Task: estimate the B2GP-PLYP-D3(BJ)//ωB97X-D3(BJ) result for the gas-phase dissociative electron attachment e⁻ + SiBr(OMe)2 → SiBr(OMe)⁻ + OCH3 (remark: not checked against measurements).
Answer: thermochemical threshold energy at 0 K 2.37 eV

Task: estimate the PBE0-D3(BJ)//ωB97X-D3(BJ) result for the appearance of H⁺ from gaseous CH3CHF2 under electron impact (co-products: CH3CF2 + 2 e⁻) (parent molecule: 1,1-difluoroethane).
Answer: thermochemical threshold energy at 0 K 17.71 eV

Task: estimate the PBE0-D3(BJ)//ωB97X-D3(BJ) result for the gas-phase dissociative ionization e⁻ + SiH2(py) → SiH(py) + H⁺ + 2 e⁻ (py: pyridine) (remark: not checked against measurements).
Answer: thermochemical threshold energy at 0 K 16.50 eV

Q: What does r2SCAN-D4//ωB97X-D3(BJ) give for the gas-phase electron-impact dissociative ionization CF3OCF3 + e⁻ → CF3⁺ + CF3O + 2e⁻ (parent molecule: bis(trifluoromethyl) ether)?
A: The thermochemical threshold energy at 0 K is 13.33 eV.

Q: What does ωB97M-V//ωB97X-D3(BJ) give for the gas-phase EI fragmentation LaCl2Br + e⁻ → [LaCl2]⁺ + Br + 2e⁻ (remark: not checked against measurements)?
A: The thermochemical threshold energy at 0 K is 10.54 eV.

Task: estimate the B2GP-PLYP-D3(BJ)//ωB97X-D3(BJ) result for the gas-phase dissociative electron attachment e⁻ + HfCp(NMe2)3 → Hf(NMe2)3⁻ + Cp (remark: not checked against measurements).
Answer: thermochemical threshold energy at 0 K 4.31 eV

Task: estimate the ωB97M-V//ωB97X-D3(BJ) result for the gas-phase electron-impact dissociative ionization GaCl2(NH2) + e⁻ → NH2⁺ + GaCl2 + 2e⁻ (remark: not checked against measurements).
Answer: thermochemical threshold energy at 0 K 14.78 eV

Task: estimate the PBE0-D3(BJ)//ωB97X-D3(BJ) result for O⁻ formation from gaseous IrO(OH)2 by electron-induced ion-pair dissociation, leaving Ir(OH)2⁺ (remark: not checked against measurements; includes a large, rough spin-orbit shift).
Answer: thermochemical threshold energy at 0 K 12.06 eV

Task: estimate the ωB97M-V//ωB97X-D3(BJ) result for Br⁻ formation from gaseous FeBr(CO)3 by electron-induced ion-pair dissociation, leaving Fe(CO)3⁺ (remark: not checked against measurements; far from the other functionals; a ground state's spin is unsure).
Answer: thermochemical threshold energy at 0 K 6.46 eV

Task: estimate the r2SCAN-D4//ωB97X-D3(BJ) result for the reaction COBr2(g) + e⁻ → CBr2⁻(g) + O(g) (remark: not checked against measurements).
Answer: thermochemical threshold energy at 0 K 5.30 eV

Task: estimate the ωB97M-V//ωB97X-D3(BJ) result for the gas-phase dissociative electron attachment e⁻ + OCH2CF3 → CF3CHO + H⁻ (parent molecule: 2,2,2-trifluoroethoxyl radical) (remark: not checked against measurements).
Answer: thermochemical threshold energy at 0 K 0.29 eV

Q: What does ωB97M-V//ωB97X-D3(BJ) give for the gas-phase ion-pair formation e⁻ + OsOF3 → OsF3⁺ + O⁻ + e⁻ (remark: not checked against measurements; unsure, as CCSD(T) disagrees)?
A: The thermochemical threshold energy at 0 K is 13.38 eV.

Q: What does B2GP-PLYP-D3(BJ)//ωB97X-D3(BJ) give for the gas-phase dissociative electron attachment e⁻ + AlF3(NHMe2) → AlF2(NHMe2) + F⁻ (remark: not checked against measurements)?
A: The thermochemical threshold energy at 0 K is 3.81 eV.

Task: estimate the r2SCAN-D4//ωB97X-D3(BJ) result for Cl⁻ formation from gaseous SnHCl3 by electron-induced ion-pair dissociation, leaving SnHCl2⁺ (remark: not checked against measurements).
Answer: thermochemical threshold energy at 0 K 8.42 eV

Task: estimate the r2SCAN-D4//ωB97X-D3(BJ) result for the gas-phase dissociative ionization e⁻ + Cu(nacnac)(PH3) → Cu(PH3) + nacnac⁺ (rearranged) + 2 e⁻ (nacnac: N,N'-dimethyl-2,4-pentanediiminato) (remark: not checked against measurements).
Answer: thermochemical threshold energy at 0 K 8.82 eV

Task: estimate the r2SCAN-D4//ωB97X-D3(BJ) result for the reaction WO2I2(g) + e⁻ → WOI2⁻(g) + O(g) (remark: not checked against measurements).
Answer: thermochemical threshold energy at 0 K 5.33 eV

Q: What does B2GP-PLYP-D3(BJ)//ωB97X-D3(BJ) give for the gas-phase dissociative electron attachment e⁻ + 1-C6H12 → CH2CHCH2CH2CH2 + CH3⁻ (parent molecule: 1-hexene) (remark: not checked against measurements)?
A: The thermochemical threshold energy at 0 K is 3.72 eV.

Task: estimate the CCSD(T)//ωB97X-D3(BJ) result for the gas-phase dissociative electron attachment e⁻ + IrMeF → IrMe⁻ + F (remark: not checked against measurements; a ground state's spin is unsure).
Answer: thermochemical threshold energy at 0 K 2.85 eV

Q: What does PBE0-D3(BJ)//ωB97X-D3(BJ) give for the gas-phase dissociative electron attachment e⁻ + Hdmamp → (CH3)2NCH2C(CH3)2 + OH⁻ (parent molecule: 1-dimethylamino-2-methyl-2-propanol) (remark: not checked against measurements)?
A: The thermochemical threshold energy at 0 K is 2.24 eV.

Task: estimate the ωB97M-V//ωB97X-D3(BJ) result for the gas-phase dissociative ionization e⁻ + GaCl3(NHMe2) → GaCl2(NHMe2) + Cl⁺ + 2 e⁻ (remark: not checked against measurements).
Answer: thermochemical threshold energy at 0 K 17.53 eV

Q: What does ωB97M-V//ωB97X-D3(BJ) give for the gas-phase dissociative ionization e⁻ + ZrCl(NMe2)2 → ZrCl(NMe2)⁺ + NMe2 + 2 e⁻ (remark: not checked against measurements)?
A: The thermochemical threshold energy at 0 K is 10.16 eV.

Q: What does PBE0-D3(BJ)//ωB97X-D3(BJ) give for the appearance of H⁺ from gaseous Ni(O)H under electron impact (co-products: NiO + 2 e⁻) (remark: not checked against measurements; a ground state's spin is unsure)?
A: The thermochemical threshold energy at 0 K is 15.73 eV.

Q: What does PBE0-D3(BJ)//ωB97X-D3(BJ) give for the gas-phase dissociative ionization e⁻ + OsO3F → OsO3⁺ + F + 2 e⁻ (remark: not checked against measurements)?
A: The thermochemical threshold energy at 0 K is 13.91 eV.

Q: What does B2GP-PLYP-D3(BJ)//ωB97X-D3(BJ) give for the gas-phase dissociative electron attachment e⁻ + n-C4H10 → CH3CHCH2CH3⁻ + H (parent molecule: butane) (remark: not checked against measurements)?
A: The thermochemical threshold energy at 0 K is 4.31 eV.